Calculated properties

## BaCaScTiO$_{6}$ (F$\bar{4}$3m, no. 216)
PBEsol+U results
volume per atom: 13.0 Å3/atom

## LaNiCd (P$\bar{6}$2m, no. 189)
DFT (r2SCAN) results
volume per atom: 22.0 Å3/atom

## Sc$_{3}$Pd$_{2}$Al$_{4}$ (P$\bar{6}$, no. 174)
rMS-RPBEl results
volume per atom: 18.2 Å3/atom

## Sc5P4S (I4/mmm), at 3 GPa
DFT (PBEsol) results
volume per atom: 17.4 Å3/atom

## Nb$_{4}$Mo$_{2}$Co$_{7}$ (R3m, no. 160), (0001) in-plane biaxial strain of +1.2%
MACE-MPA-0 (machine-learned potential) results
volume per atom: 13.7 Å3/atom

## Fe$_{3}$Co$_{3}$Pt$_{2}$ (Fmmm, no. 69)
DFT (PBEsol) results
volume per atom: 12.0 Å3/atom

## MgBi$_{2}$O$_{4}$ (C2/m, no. 12), external pressure of 4.5 GPa
r2SCAN0+SOC results
volume per atom: 13.4 Å3/atom

## PtPd$_{5}$As (P4/mmm, no. 123), (001) in-plane biaxial strain of -1.5%
DFT (PBEsol) results
volume per atom: 15.1 Å3/atom